According to r2SCAN meta-GGA, the lanthanum magnesium copper phosphide LaMgCuP2 [#156] has a nearest neighbours (Mg–P) of 2.47 Å, a nearest neighbours (Cu–P) of 2.49 Å and a nearest neighbours (La–P) of 2.92 Å.
According to r2SCAN+rVV10, SiAs4Se8 [#216] has a nearest neighbours (Si–Se) of 2.28 Å and a nearest neighbours (As–Se) of 2.56 Å.
At the r2SCAN meta-GGA level, TeSO4 [#9] shows a nearest neighbours (S–O) of 1.49 Å and a nearest neighbours (Te–O) of 1.90 Å.
At the r2SCAN meta-GGA level, the ruthenium oxide RuO2 [#136] shows a nearest neighbours (Ru–O) of 1.94 Å.
According to r2SCAN meta-GGA, the silver tin fluoride Ag3SnF7 [#8] has a nearest neighbours (Sn–F) of 1.97 Å and a nearest neighbours (Ag–F) of 2.34 Å.
According to r2SCAN meta-GGA, RhSbO4 [I41md] has a nearest neighbours (Sb–O) of 1.97 Å and a nearest neighbours (Rh–O) of 2.01 Å.
At the r2SCAN meta-GGA level, cubic Na2S shows a nearest neighbours (Na–S) of 2.82 Å.
At the r2SCAN meta-GGA level, the titanium vanadium carbide TiV5C3 [#12] shows a nearest neighbours (V–C) of 1.98 Å and a nearest neighbours (Ti–C) of 2.03 Å.
At the r2SCAN+U level, ZnGaCrO4 [Imma] shows a nearest neighbours (Zn–O) of 1.97 Å, a nearest neighbours (Ga–O) of 1.99 Å and a nearest neighbours (Cr–O) of 2.00 Å.
At the r2SCAN meta-GGA level, YB3O6 [#72] shows a nearest neighbours (B–O) of 1.33 Å and a nearest neighbours (Y–O) of 2.38 Å.
According to r2SCAN meta-GGA, CuMgO2 [Cmme] has a nearest neighbours (Cu–O) of 1.95 Å and a nearest neighbours (Mg–O) of 2.06 Å.
According to r2SCAN meta-GGA, Sr2SnSe3F2 [#62] has a nearest neighbours (Sn–Se) of 2.49 Å and a nearest neighbours (Sr–F) of 2.54 Å.
According to r2SCAN+rVV10, the cesium copper neptunium sulfide CsCuNpS3 [#63] has a nearest neighbours (Cu–S) of 2.29 Å, a nearest neighbours (Np–S) of 2.69 Å and a nearest neighbours (Cs–S) of 3.48 Å.
At the r2SCAN meta-GGA level, alpha-WP2 shows a nearest neighbours (P–P) of 2.19 Å and a nearest neighbours (W–P) of 2.47 Å.
According to r2SCAN+U, the iron vanadium oxide FeV2O6 [#15] has a nearest neighbours (V–O) of 1.65 Å and a nearest neighbours (Fe–O) of 2.05 Å.
At the r2SCAN meta-GGA level, gamma-MnS [P63mc] shows a nearest neighbours (Mn–S) of 2.40 Å.